DFT results

Within DFT-r2SCAN, MnCo in #221 is found to have an unscreened intraband plasma energy of 5.61 eV, a lowest volume plasmon energy Ep of 7.89 eV, a fraction of incident sunlight absorbed by an opaque specimen of 43 %, a VLT (10 nm film) of 24 % and an absorptive part ε2 of the interband dielectric function averaged from 800 to 2500 nm of 21.
Within r2SCAN shifted to the HSE06 gap, La2FeN3 in C2/c is found to have a theoretical absorption onset relative to the band gap of 0.26 eV, a direct absorption onset at α = 10 μm⁻¹ of 2.13 eV, a direct-transition absorption coefficient α(589 nm) of 8.3 per μm and an ideal solar cell efficiency for a 0.5 μm thick absorber with direct absorption only of 23.5 %.
Within DFT-r2SCAN, Y6BSe5 in #12 is found to have a N_4d(EF) of Y in states/(eV·Y atom) of 0.65, a N_2p(EF) of B in states/(eV·B atom) of 0.10 and a N_4p(EF) of Se in states/(eV·Se atom) of 0.062.
Within r2SCAN+U, Ba2GaMoO6 in #139 is found to have an effective hole mass parallel to the ab plane of 3.3 m₀ and an effective mass of holes in the c direction of 6.0 m₀.
Within r2SCAN+U, Rb2NpI2Br4 in #139 is found to have a formation enthalpy of -1.71 eV/atom.
Ba2Pd3P in #25 was studied in DFT-r2SCAN (remark: metallic, and in good metals electrons carry most of the heat), where its electronic thermal conductivity κe at 300 K estimated using the Wiedemann-Franz law equals 9.2 W/mK, its bulk modulus divided by modulus of rigidity equals 2.97, its vl equals 3.65 km s⁻¹, its transverse speed of sound equals 1.76 km s⁻¹, its average sound speed v_avg equals 1.98 km s⁻¹, its θD equals 201 K and its κL,min equals 0.46 W/mK.
CsHg4I in F-43m was studied in DFT-HSE06, where its theoretical Eg equals 0.89 eV.
Within r2SCAN+rVV10, Rb4Al2S5 in Pna21 is found to have an atomic volume of 28.6 Å^3/atom.
Within r2SCAN+rVV10, ZrSnSe3S in #31 is found to have a zirconium 4d occupation number per atom of 2.6, a tin 5s occupation number per atom of 1.2, a mean energy of the filled tin 5s states measured from the Fermi level of -7.85 eV, a tin 5p occupation number per atom of 2.0, a selenium 4p occupation number per atom of 4.5 and a mean energy of the filled selenium 4p states measured from the Fermi level of -2.11 eV.
Ba2N (dibarium nitride) in #164 was studied in r2SCAN+rVV10, where its plasma frequency ωp equals 2.17 eV, its root-mean-square Fermi velocity equals 3.12 ×10⁵ m/s, its figure of merit ρ0λ equals 36.9 ×10⁻¹⁶ Ω m², its minimum unscreened plasma frequency equals 0.94 eV, its largest principal plasma frequency equals 2.57 eV and its ρλ along the most favorable axis equals 27.7 ×10⁻¹⁶ Ω m².
Sc6Sn2C in #225 was studied in DFT-r2SCAN, where its elastic stiffness constant C11 equals 106 GPa, its elastic stiffness constant C12 equals 70.0 GPa and its elastic stiffness constant C44 equals 60.3 GPa.
Within DFT-r2SCAN, V12IrGa3 in #47 is found to have a shortest V–V distance of 2.28 angstrom, a shortest V–Ir bond length of 2.63 angstrom and a shortest V–Ga bond length of 2.64 angstrom.
Within DFT-r2SCAN, HfMnSi in Pnma is found to have a maximum ρλ over the transport axes of 101 ×10⁻¹⁶ Ω m².
Within DFT-r2SCAN, Rh2Te in P-62m is found to have a wavelength at the reflectance minimum of 600 nm and a reflectance at the dip of 50 %.
Within r2SCAN+rVV10, AgMg2AlSe4 in #121 is found to have an electron effective mass of 0.20 m₀.
La6TeO12 in #148 was studied in r2SCAN shifted to the HSE06 gap, where its direct absorption onset at α = 1 μm⁻¹ equals 4.78 eV, its theoretical absorption onset relative to the band gap equals 0.20 eV, its direct absorption onset at α = 10 μm⁻¹ equals 5.95 eV, its direct-transition absorption coefficient α(589 nm) equals 0.00 per μm and its ideal solar cell efficiency for a 0.5 μm thick absorber with direct absorption only equals 0.0 %.